Computed values

When the reaction Ni(tmeda)Cl2(g) + 5/2 SiH3N(CH3)2(g) → NiSi2(s) + tmeda(g) + 1/2 SiCl4(g) + 5/2 CH3NCH2(g) + 5 H2(g) (tmeda: tetramethylethylenediamine) is calculated with r2SCAN+rVV10//rev-vdW-DF2 (remark: this method missed its lab check, putting depositions too far uphill), the ΔEel for the reaction is 2.41 eV, the free energy of reaction, ΔGr, at 200 °C and a partial pressure of 1 bar for each gas is -1.61 eV, the free energy of reaction, ΔGr, at 300 °C and a partial pressure of 1 bar for each gas is -2.30 eV and the free energy of reaction, ΔGr, at 400 °C and a partial pressure of 1 bar for each gas is -3.00 eV.
When the gas-phase reaction PEt3 + NH3 → PEt2(NH2) + C2H6 is calculated with transition-state theory on ωB97M-V//PBE0-D3(BJ) (remark: not checked against measurements; the barrier from the reactants' complex may be much higher), the log10 of the rate per molecule in s⁻¹ at a co-reactant partial pressure of 100 Pa and 200 °C is -29.5, the log10 of the rate per molecule in s⁻¹ at a co-reactant partial pressure of 100 Pa and 300 °C is -23.9 and the log10 of the rate per molecule in s⁻¹ at a co-reactant partial pressure of 100 Pa and 400 °C is -19.9.
We ran r2SCAN meta-GGA on an In atom (neighbours O at 2.05, 2.10, 2.11, 2.19 and 2.21 Å; nearest metal Zn at 2.98 Å; 5.01 Å from the defect) at an O vacancy holding one H (charge 0; as H on metal; the missing O was bonded to 3 In and 1 Ga; nearest metals In at 2.0 Å, Ga at 2.1 Å, In at 2.2 Å, In at 2.3 Å and Zn at 3.2 Å) in amorphous In-Ga-Zn-O (In:Ga:Zn = 3:1:2) (remark: a learned potential made the glass; it may ionize in a larger cell; this form is never the stable one in HSE06) and found that its local s spin magnetization inside the PAW sphere is 0.002 electrons, its p-electron spin moment of the atom within its PAW sphere is 0.002 electrons and its d component of the site-projected spin magnetisation (PAW sphere) is 0.000 electrons.
We ran r2SCAN+rVV10 on the band of the scissor of GeH2 bonded to two Si (one mode per cell) at the reacting site before the step Cl* + H* → HCl(g) (with both atoms from the first of two neighbouring top atoms that aren't dimerised (SiH-Cl and GeH-H); each site atom also has an outer H) on otherwise hydrogen-saturated 2×1 silicon (001) surface (2.4 nm² per periodic cell) (remark: not checked against measurements; this method's intensities are noisy on Si and Ge, and weak ones by twofold or more) and found that its IR band intensity per simulation cell (electric field along the surface normal) is 14 km/mol.
When an O atom (bonded to 3 In and 1 Zn; 2.93 Å from the defect) at interstitial H (charge -1; as a hydroxyl; nearest metals Zn at 2.6 Å, Ga at 2.7 Å, In at 2.7 Å, Zn at 2.8 Å and Ga at 2.8 Å) in amorphous InGaZnO4 is calculated with LAK on r2SCAN geometries (remark: such values missed their lab check; a learned potential made the glass; metals trap two of the electrons, and in HSE06 such forms are almost never as stable as charge +1), the C_Q(¹⁷O) is 1.53 MHz.
We ran r2SCAN+rVV10 on a lone copper adatom on a pseudomorphic Ni monolayer film on Ru(0001) (remark: not checked against measurements; the added element's arrangement is assumed) and found that its surface migration energy by the hopping mechanism, easiest direction is 0.082 eV and its exchange diffusion barrier with a surface atom is 0.555 eV.
We ran rev-vdW-DF2//r2SCAN+rVV10 on the reaction WF6 → WF5* + F* on clean Co(0001) (in-plane cell area 0.84 nm²) (remark: not checked against measurements) and found that its energy change from isolated reactants to adsorbed products, surface annealed is -0.49 eV.
When a vacancy of B in BN (space group F-43m) (charge -2, spin 1/2, about C3v symmetry, nucleus: N with 3 B at 1.47 to 1.48 Å, 2.77 Å from the atom with the most spin, mean of 3 alike) is calculated with HSE06 hybrid DFT, the atomic p spin population ρp (PAW sphere) is 0.036 electrons.
When the reaction O-H* + MoOF4 → O-MoOF3* + HF on SiOCH, modeled as methylated amorphous SiO2 with 2.8 Si-CH3 and 1.4 OH per nm² (in-plane cell area 1.45 nm²) is calculated with ωB97M-V//r2SCAN+rVV10 (remark: r2SCAN+rVV10 missed its lab check on barriers; one patch of a glass that a learned potential made; the slab may have a lower form), the reaction barrier from the adsorbed state is 0.95 eV and the energy of the transition state with respect to the separated reactants is 0.05 eV.
When LiCa2Ge3 (space group Pnnm) (r2SCAN structure, axes c < a < b) is calculated with PBEsol + Boltzmann transport with a constant relaxation time (remark: the same calculation in r2SCAN missed its lab check on Hall coefficients for a constant mean free path; so anisotropic that a polycrystal's value can lie far from the mean; numerically unsure, as it hardly conducts in one direction), the normal Hall coefficient at 295 K (low field along a, negative for n-type conduction) is 4.65 ×10⁻¹⁰ m³/C, the ordinary low-field Hall coefficient RH for B ∥ b at 295 K (negative for electrons) is 13.2 ×10⁻¹⁰ m³/C, the RH (ordinary, B → 0, B ∥ c, T = 295 K, negative if electron-like) is 8.85 ×10⁻¹⁰ m³/C and the ordinary Hall coefficient R0 in the weak-field limit at 295 K, averaged over directions (negative for electron-like carriers) is 8.88 ×10⁻¹⁰ m³/C.
We ran HSE06 hybrid DFT on an oxygen–tin divacancy (v_{O}–v_{Sn}) in rutile SnO2 (space group P4_2/mnm, no. 136) (charge -1, spin 1/2, about C1 symmetry, nucleus: Sn with 6 O at 2.02 to 2.08 Å, 2.07 Å from the atom with the most spin) (remark: the isotropic part lacks core polarization) and found that its smallest-magnitude ¹¹⁹Sn A-tensor principal component is 223 MHz, its intermediate-magnitude principal value of the ¹¹⁹Sn hyperfine tensor is 231 MHz and its A(¹¹⁹Sn) principal value (largest in magnitude) is 243 MHz.
When the gas-phase dissociation Nb(O)H⁺ → NbH + O⁺ is calculated with ωB97M-V//ωB97X-D3(BJ) (remark: not checked against measurements), the 0 K dissociation energy is 13.74 eV.